Simulation summary

Q: What does revTPSS give for Sc2AsPO8 [Amm2]?
A: The effective mass of electrons is 1.02 m_0.

Q: What does mTASK give for ordered NaSe0.75S0.25 [P3m1, #156]?
A: The effective mass of electrons is 0.58 m_0.